Computed values

compound; space group; system; method; remark; result
Zr₂TaFe₈Al; R3m; (0001) surface plane; DFT-r2SCAN; on the Fe side of (0001), next to Fe; "barrier to splitting adsorbed NH3 in r2SCAN 0.54 eV; energy of NH3's fragments side by side in r2SCAN -1.61 eV; transition-state energy for splitting NH3 in r2SCAN -0.08 eV"
KMo3Te3; P63/m; (10-10) surface; DFT-r2SCAN; on (10−10), N next to K, H to Te; "barrier to splitting adsorbed NH3 in r2SCAN 2.83 eV; barrier to splitting gaseous NH3 in r2SCAN 2.34 eV; transition-state energy for splitting NH3 in r2SCAN 2.344 eV"
Hf2ZrAs; Cmcm; (130) surface; DFT-r2SCAN; on (130), next to Hf; "barrier to splitting adsorbed NH3 in r2SCAN 0.71 eV; transition-state energy for splitting NH3 in r2SCAN -0.602 eV"
Y₄Sb₃Se; Cmmm; (010) surface plane; DFT-r2SCAN; on the Y2SbSe side of (010), N next to Y, H to Sb and Y; "barrier to splitting adsorbed NH3 in r2SCAN 1.56 eV; barrier to splitting gaseous NH3 in r2SCAN 0.53 eV; transition-state energy for splitting NH3 in r2SCAN 0.534 eV"
ScCoC₂; P4/nmm; (001) surface plane; DFT-r2SCAN; on (001), nearest to C and Sc; "barrier to splitting adsorbed NH3 in r2SCAN 0.81 eV; transition-state energy for splitting NH3 in r2SCAN -0.01 eV; energy of NH3's fragments side by side in r2SCAN -0.27 eV"
LiLaAuGe₂; I4̄m2; (103) surface plane; DFT-r2SCAN; on the AuGe side of (103), N next to La, H to Ge and La; "barrier to splitting adsorbed NH3 in r2SCAN 1.30 eV; barrier to splitting gaseous NH3 in r2SCAN 0.35 eV; energy of NH3's fragments side by side in r2SCAN -0.04 eV; transition-state energy for splitting NH3 in r2SCAN 0.355 eV"
Fe₂Co₁₃; P1̄; (1̄13) surface plane; DFT-r2SCAN; on (−113), nearest to Co; "barrier to splitting adsorbed NH3 in r2SCAN 1.09 eV; barrier to splitting gaseous NH3 in r2SCAN 0.13 eV; transition-state energy for splitting NH3 in r2SCAN 0.126 eV"
CaCo₂Si₃; I4/mmm; (001) surface plane; DFT-r2SCAN; on the first side of (001), N next to Ca and Co, H to Co; "barrier to splitting adsorbed NH3 in r2SCAN 0.60 eV; transition-state energy for splitting NH3 in r2SCAN -0.18 eV; energy of NH3's fragments side by side in r2SCAN -2.15 eV"
NbNiSi; Pnma; (210) surface plane; DFT-r2SCAN; on (210), N next to Nb, H to Nb and Ni; "barrier to splitting adsorbed NH3 in r2SCAN 1.20 eV; energy of NH3's fragments side by side in r2SCAN -1.51 eV; transition-state energy for splitting NH3 in r2SCAN -0.136 eV"
Dy₄Ni₃Ge; Pmm2; (001) surface plane; DFT-r2SCAN; on the first side of (001), N next to Dy, H to Dy and Ni; "barrier to splitting adsorbed NH3 in r2SCAN 0.63 eV; energy of NH3's fragments side by side in r2SCAN -1.96 eV; transition-state energy for splitting NH3 in r2SCAN -0.193 eV"
Er₇Ni₂Te₂; Imm2; (011) surface plane; DFT-r2SCAN; on the first side of (011), N next to Er, H to Er and Ni; "barrier to splitting adsorbed NH3 in r2SCAN 0.56 eV; energy of NH3's fragments side by side in r2SCAN -2.38 eV; transition-state energy for splitting NH3 in r2SCAN -0.377 eV"
Y₃Al; Pm3̄m; (100) surface plane; DFT-r2SCAN; on the Y side of (100), next to Y; "barrier to splitting adsorbed NH3 in r2SCAN 0.52 eV; energy of NH3's fragments side by side in r2SCAN -2.92 eV; transition-state energy for splitting NH3 in r2SCAN -0.414 eV"
Li2BaGa3; Cmcm; (110) surface; DFT-r2SCAN; on the Ba side of (110), next to Ba and Li; "barrier to splitting adsorbed NH3 in r2SCAN 0.70 eV; barrier to splitting gaseous NH3 in r2SCAN 0.17 eV; transition-state energy for splitting NH3 in r2SCAN 0.171 eV"
Nd₄GeS₃; I4/mmm; (100) surface plane; DFT-r2SCAN; on (100), N next to Nd, H to Ge and Nd; "barrier to splitting adsorbed NH3 in r2SCAN 1.17 eV; barrier to splitting gaseous NH3 in r2SCAN 0.37 eV; energy of NH3's fragments side by side in r2SCAN -0.14 eV; transition-state energy for splitting NH3 in r2SCAN 0.374 eV"
Hg₂SeS; P4̄m2; (110) surface plane; DFT-r2SCAN; on (110), N next to Hg, H to S; "barrier to splitting adsorbed NH3 in r2SCAN 1.53 eV; barrier to splitting gaseous NH3 in r2SCAN 1.11 eV; energy of NH3's fragments side by side in r2SCAN 1.09 eV; transition-state energy for splitting NH3 in r2SCAN 1.113 eV"
CuMnTiS₄; Imma; (001) surface plane; DFT-r2SCAN; on the second side of (001), N next to Ti, H to S; "barrier to splitting adsorbed NH3 in r2SCAN 1.45 eV; barrier to splitting gaseous NH3 in r2SCAN 0.35 eV; energy of NH3's fragments side by side in r2SCAN 0.01 eV; transition-state energy for splitting NH3 in r2SCAN 0.347 eV"
ThFeC; P4₂/mmc; (101) surface plane; DFT-r2SCAN; on (101), next to Fe; "barrier to splitting adsorbed NH3 in r2SCAN 0.94 eV; transition-state energy for splitting NH3 in r2SCAN -0.436 eV"
La3In4Ge; I4/mcm; (101) surface; DFT-r2SCAN; on (101), N next to La, H to In and La; "barrier to splitting adsorbed NH3 in r2SCAN 0.82 eV; transition-state energy for splitting NH3 in r2SCAN -0.109 eV"
Er₄Ni₃Si; Pmm2; (001) surface plane; DFT-r2SCAN; on the first side of (001), N next to Er, H to Er and Ni; "barrier to splitting adsorbed NH3 in r2SCAN 0.61 eV; energy of NH3's fragments side by side in r2SCAN -1.95 eV; transition-state energy for splitting NH3 in r2SCAN -0.238 eV"
Hf3Ni4Ge4; Immm; (121) surface; DFT-r2SCAN; on (121), N next to Hf, H to Hf and Ni; "barrier to splitting adsorbed NH3 in r2SCAN 0.83 eV; transition-state energy for splitting NH3 in r2SCAN -0.609 eV"